compound & case & theory & remark & highest force resisting detachment of OH from the surface [eV/Å] & outward normal displacement Δz of OH at the force maximum [Å] & OH exit angle relative to the normal as it clears the surface [degrees] & in-plane centre-of-mass kinetic energy of the OH group as it comes free [eV] & rotational and vibrational kinetic energy of OH on leaving the surface [eV] & substrate kinetic energy as OH escapes from the surface [eV] \\
\hline
rearranged form of amorphous HfO2 with F, then modified (added HF: 3.3 per nm²) & recoil ejection of OH from the surface, single 8.114 eV recoil event, entire OH fragment knocked perpendicularly away from the surface, initially held by 3 O–Hf bonds with its O atom 3.07 Å lower than the highest atom, lateral cell area 1.19 nm², 0 K & r²SCAN molecular dynamics & a learned potential made the glass & 4.25 & 1.07 & 38 & 0.26 & 0.16 & 0.34 \\